{"compound": "2H-AlN", "system": "Ir_{Al}, charge -1, 3 unpaired electrons", "method": "r2SCAN", "shortest Ir–N interatomic distance [Å]": 2.10, "k_stretch(Ir–N) for the nearest N [eV/Å²]": 7.4, "Ir–N distance (2nd to 4th nearest N atoms) [Å]": 2.15, "Ir–N stretching force constant for the 2nd to 4th nearest N atoms [eV/Å²]": 6.7}